Calculated properties

DFT (r2SCAN) run on rhombohedral perovskite LaNiO₃ (101̄4), O-terminated, with LaNiO beneath finished: work function = 5.64 eV
DFT (r2SCAN) run on La₂Ni₂Al (110) (C2/c), terminated by 2 La, with Ni beneath finished: work function = 2.62 eV
DFT (r2SCAN) run on CaAu4Al8Si (P4mm), (103) surface, ending in half a plane of Al over Al and Au finished: work function = 4.06 eV
DFT (r2SCAN) run on CaMnIrGe₂ (101) (I4̄m2), Mn-terminated, with Ge beneath finished: work function = 4.23 eV
DFT (r2SCAN) run on C14 MgCo2 (P63/mmc), (10-10) surface, ending in Mg2Co over 2 Co finished: work function = 3.77 eV
DFT (r2SCAN) run on SmAg₂Si₂ (101) (I4/mmm), Sm-terminated, with Ag beneath finished: work function = 2.44 eV
DFT (r2SCAN) run on LaRh₂Ge₂ (101) (I4/mmm), Rh-terminated, with Ge beneath finished: work function = 4.85 eV
DFT (r2SCAN) run on ZrCo₂Si₂ (001) (I4/mmm), Si-terminated, with 2 Co beneath finished: work function = 4.56 eV
DFT (r2SCAN) run on CaPtGe₂ (001) (Cmcm), terminated by a half-occupied layer of CaGe₂, with Ge beneath finished: work function = 3.58 eV
DFT (r2SCAN) run on MnNi4Ga3 (R-3m), (10-11) surface, ending in half a plane of Ni over Mn finished: work function = 4.03 eV
DFT (r2SCAN) run on HfCo₆Ge₆ (101̄0) (P6/mmm), HfCo₂Ge₂-terminated, with 2 Ge beneath finished: work function = 4.50 eV
DFT (r2SCAN) run on chromium gallium carbide (101̄0) (P6₃/mmc), terminated by Ga (out of Cr₂Ga), with 2 Cr (out of Cr₂Ga) and 2 C beneath finished: work function = 4.50 eV
DFT (r2SCAN) run on Sc₂PdCu (001) (P4/mmm), Sc-terminated, with Cu beneath finished: work function = 3.55 eV
r²SCAN+rVV10 run on Hg₄ZnTe₅ (101̄1) (R3m), Hg-terminated, with Te, Hg, Te and Zn beneath finished: work function = 3.94 eV
DFT (r2SCAN) run on Y₃Cu₄Ge₄ (121) (Immm), Cu-terminated, with Ge beneath finished: work function = 3.94 eV
DFT (r2SCAN) run on Ca₂Ni₇ (011̄2) (R3̄m), Ni-terminated, with 2 Ni beneath finished: work function = 3.98 eV
DFT (r2SCAN) run on Hf2ZrAl (P4/mmm), (001) surface, ending in 2 Hf over ZrAl finished: work function = 4.15 eV
DFT (r2SCAN) run on MnAl₄ (001) (Cm), terminated by 2 Al, with 2 Al and Mn beneath finished: work function = 4.18 eV
DFT (r2SCAN) run on sudburyite (palladium antimonide) (P6₃/mmc), (0001) surface plane, terminated by a half-occupied layer of Sb, with Pd beneath finished: work function = 4.84 eV
DFT (r2SCAN) run on Ni3O4 (Fd-3m), (111) surface, ending in Ni over 4 O finished: work function = 5.82 eV
DFT (r2SCAN) run on NiCoAsO6 (P-31c), (10-10) surface, ending in CoO2 (out of CoAsO4) over AsO2 (out of CoAsO4) and Ni2O4 finished: work function = 6.47 eV
DFT (r2SCAN) run on TiAl3-type TaNi₃ (101), terminated by a half-occupied layer of Ni, with Ni and Ta beneath finished: work function = 4.60 eV
DFT (r2SCAN) run on Y₆Co₂Zn (101) (Immm), YCo-terminated, with 2 Y beneath finished: work function = 3.35 eV
DFT (r2SCAN) run on Hf₅Si₃N (0001) (P6₃/mcm), Hf₂N-terminated, with Hf₃Si₃ beneath finished: work function = 2.76 eV